Task: estimate the a mean-field microkinetic model on rev-vdW-DF2 (worse than guessing on published processes) result for thermal ALD of Al3Sc on Al/Sc-terminated Al3Sc(111) from ScCp2Cl, then AlI3, then H2 (doses: 10 Pa for 2 s then 100 Pa for 10 s then 100 Pa for 10 s, with 5 s purges) (remark: this model missed its lab check; the model has no sink for the precursor's carbon, so any that stays limits growth; etching, with solid C favoured; that may be false, as this functional puts deposition too far uphill; the outcome rests on a by-product's vapour pressure, which is very unsure).
Answer: net Al growth per cycle (300 °C) -3.9 atoms/nm² and net Sc growth per cycle (300 °C) -1.3 atoms/nm²

Q: What does rev-vdW-DF2 on r²SCAN+rVV10 geometries give for the reaction Si-C + HF → Si-F + H-C of one molecule with one Si-C bond in a-SiOC (9 at.% C, H-free, Si₄₂C₁₀O₆₄ supercell) (cleavage of one 1.97 Å bond chosen for a low-lying transition state, between an attacked Si bonded to 2 O and 2 C and a leaving C bonded to 4 Si at 84°, 104° and 129° to the cleaved bond) (remark: the same calculation in r2SCAN+rVV10 missed its lab check on reaction energies; the glass is a bond-switching model)?
A: The reaction energy (from the free gas and the empty glass, negative if favourable) is -0.60 eV.

Q: What does B2GP-PLYP-D3(BJ)//ωB97X-D3(BJ) give for dissociative attachment of a free electron to an isolated SiO molecule to form Si⁻ and O (remark: not checked against measurements)?
A: The thermochemical threshold energy at 0 K is 6.85 eV.

Task: estimate the transition-state theory on rev-vdW-DF2//r²SCAN+rVV10 result for the reaction SiH2I2 → SiH2I* + I* at a full inhibitor layer of aniline (bound by aniline → C6H6N* + ½ H2; 5.4 per nm²), less one molecule per cell, on bare Cu(111) (1.48 nm² cell, gas at 10 Pa) (remark: not checked against measurements; from a constrained structure, not a true saddle; the top may be a constrained point on the way into the layer; with estimated vibrations).
Answer: log10 of the rate constant of the reaction from the adsorbed state in s⁻¹ (400 °C) 8.4

Task: estimate the hybrid DFT (HSE06) result for interstitial hydrogen in amorphous InGaZnO₄ (O of the OH group coordinated to 1 In + 1 Zn, avg. of 4 sites, εF at CBM, vs. 1/2 H₂) (remark: a learned potential made the glass; not checked against measurements).
Answer: formation energy (charge +1) -0.78 eV

Q: What does ωB97X-D3(BJ) give for gaseous AsHEt⁺ (singlet, cation of: ethylhydridoarsenic)?
A: The As-H distance (center to ligand) is 1.517 Å, the As-C distance (center to ligand) is 1.924 Å and the C-As-H angle is 94 degrees.

Task: estimate the rev-vdW-DF2 result for the (112) slab of tetragonal MoSi₂ with one B atom substituted at the Mo site 3.1 Å below its Si-terminated surface (B displaced from the lattice site after relaxation) (remark: a host atom moved far off its site; metastable, as the impurity lies lower away from the site).
Answer: height of B above the clean surface's top atoms -3.75 Å, displacement of B from the lattice site 0.86 Å, distance from B to the nearest Si 2.01 Å, distance from B to the nearest Mo 2.43 Å, Bader charge of B -1.22 e and largest displacement of a host atom 1.35 Å

Task: estimate the r²SCAN+rVV10 result for non-polar orthorhombic (Pbcn) HfO2 with Al on 12.5% of the cation sites and compensating vacancies on 3.12% of the O sites (stress-free, one quasi-random Hf28Al4O62 cell) (remark: not checked against measurements).
Answer: shortest edge of the pseudocubic cell 4.878 Å, middle edge of the pseudocubic cell 5.158 Å and longest edge of the pseudocubic cell 5.611 Å